{"formula": "HfZrO₄ (HZO)", "sg": "Pc", "case": "O-site vacancy paired with La incorporated on the Zr sublattice, polar orthorhombic phase, Hf and Zr in alternate (001) planes, charge -1, on the O site with 2 Zr at 2.04 to 2.16 Å and 1 Hf at 2.13 Å, atom: Zr with 6 O at 2.03 to 2.27 Å, 2.2 Å from the defect", "xc": "r²SCAN", "remark": "the vacancy's electrons may be shared out unevenly", "Zr Bader charge q (ground state) [e]": 2.20, "defect-induced change in the Bader charge on zirconium [e]": -0.47}
{"formula": "(1̄11)-oriented monoclinic ZrO₂ after surface hydroxylation (4.5 × 10¹⁴ OH/cm² in bridging sites)", "case": "surface Zr atom (bonded to 7 O, and to F of the adsorbate; 1.5 Å below the adsorbate-free surface's top heavy atom) beside intact adsorbed HF, θ = 0.75 nm⁻²", "xc": "r²SCAN on r²SCAN+rVV10 geometries", "remark": "at best metastable, as a reacted form is lower", "ground-state QTAIM charge of Zr [e]": 2.69, "net Bader charge of the core-ionized zirconium atom, core-hole charge included [e]": 2.74}